Computed values

[r2SCAN+rVV10 shifted to the HSE06 gap] Li3(NH3)12AsSe4 (space group I-43m, #217): photon energy hν at the 10 per micron onset of direct absorption = 3.52 eV, coefficient of direct absorption for 589 nm light = 0.00 per μm, maximum theoretical PV efficiency for a 0.5-micrometer-thick absorber (direct absorption only) = 1.1 %
[r2SCAN shifted to the HSE06 gap] pyrite-type GeN2: photon energy hν at the 10 per micron onset of direct absorption = 4.89 eV, coefficient of direct absorption for 589 nm light = 0.00 per μm, maximum theoretical PV efficiency for a 0.5-micrometer-thick absorber (direct absorption only) = 0.0 %
[r2SCAN shifted to the HSE06 gap + spin-orbit coupling] Rb2UZrO6 (space group Fm-3m, #225): photon energy hν at the 10 per micron onset of direct absorption = 4.35 eV, coefficient of direct absorption for 589 nm light = 0.00 per μm, maximum theoretical PV efficiency for a 0.5-micrometer-thick absorber (direct absorption only) = 1.0 %
[r2SCAN shifted to the HSE06 gap] spinel MgIn2O4 (space group Fd-3m): photon energy hν at the 10 per micron onset of direct absorption = 4.71 eV, coefficient of direct absorption for 589 nm light = 0.00 per μm, maximum theoretical PV efficiency for a 0.5-micrometer-thick absorber (direct absorption only) = 0.1 %